DFT results

## CuHg2GaSe4 (I-42m, #121)
HSE06 hybrid DFT results
calculated bandgap: 0.48 eV

## CsTl2OsCl8 (P2/m, #10)
HSE06 hybrid DFT results
calculated bandgap: 0.86 eV

## La5Gd3O12 (P1, #1)
HSE06 hybrid DFT results
calculated bandgap: 5.08 eV

## rutile MnF2 (P42/mnm)
GW (G₀W₀@r2SCAN) results
calculated bandgap: 6.07 eV
measured: band gap = 9.0 eV (rutile)